Calculated properties

a free-standing (-111) film of 6 cation layers cut from monoclinic (P21/c) HfO2, bare, doped with 2 In for Hf and 1 O vacancy per 44 Å² cell, dopants in the middle layers | one-shot HSE06 on r²SCAN+rVV10 orbitals and geometries (remark: not checked against measurements; the k-mesh can miss a band edge) | ionization energy of the surface with the higher vacuum level: 7.59 eV | IP (surface with the lower vacuum level): 7.47 eV | electron affinity Eea of the termination with the higher vacuum energy: 3.39 eV | EEA on the low-vacuum-level side of the slab: 3.27 eV | calculated band gap (counting any surface states): 4.20 eV
vacuum-separated HfO2 (011) slab containing 7 cation planes and constructed from the non-centrosymmetric orthorhombic structure (space group Pca2_1), polar axis ∥ c, adsorbate-free | r²SCAN+rVV10 (remark: the same calculation in HSE06 missed its lab check; it may have no barrier to the lower form; only metastable; the k-mesh can miss a band edge) | ionisation potential from the bulk valence band maximum at the positively polarised face: 5.39 eV | bulk-referenced ionization potential of the negatively polarized surface: 7.46 eV
vacuum-separated ZrO2 (110) slab containing 8 cation planes and constructed from the non-centrosymmetric orthorhombic structure (space group Pca2_1), polar axis along c, under -3% biaxial strain, clean surfaces | r²SCAN+rVV10 (remark: not checked against measurements; it may have no barrier to the lower form; only metastable; the k-mesh can miss a band edge) | ionization energy of the surface with the higher vacuum level: 5.90 eV | IP (surface with the lower vacuum level): 5.03 eV | electron affinity Eea of the termination with the higher vacuum energy: 2.57 eV | EEA on the low-vacuum-level side of the slab: 1.70 eV | calculated band gap (counting any surface states): 3.33 eV
vacuum-separated Hf0.5Zr0.5O2 (010) slab containing 2 cation planes and constructed from the non-centrosymmetric orthorhombic structure (space group Pca2_1), [001] polar axis, Hf and Zr on alternating atomic planes, H2O adsorbed on both surfaces at 2 per 27 Å² each | one-shot HSE06 on r²SCAN+rVV10 orbitals and geometries (remark: this method missed its lab check; sensitive to the arrangement of H; the k-mesh can miss a band edge) | IP (bulk VBM, average of both sides): 7.76 eV
freestanding (110)-oriented rutile SnO2 (P42/mnm) film 4 cation layers thick, 2×1 supercell, 2 HCl adsorbed on each surface per 43 Å² cell | one-shot HSE06 on r²SCAN+rVV10 orbitals and geometries (remark: this method missed its lab check; sensitive to the arrangement of H; the k-mesh can miss a band edge) | IP (bulk VBM, average of both sides): 9.04 eV
free-standing brookite TiO2(001) slab with 6 cation layers, orientation referred to a 9.2 Å × 5.4 Å × 5.1 Å cell, in-plane strain εxx = εyy = -2%, uncovered faces | one-shot HSE06 on r²SCAN+rVV10 orbitals and geometries (remark: this method missed its lab check; the k-mesh can miss a band edge) | IP (bulk VBM, average of both sides): 8.24 eV
unsupported w-ZnO(11-20) film (P6_3mc, 10 cation layers), double-sided H2O adsorption, 2 per side per 29 Å² cell | r²SCAN+rVV10 (remark: the same calculation in HSE06 missed its lab check; sensitive to the arrangement of H; the k-mesh can miss a band edge) | ionisation energy I from bulk Ev at the face with higher E_vac: 5.70 eV | bulk-based ionization potential (IP) of the surface with lower E_vac: 5.67 eV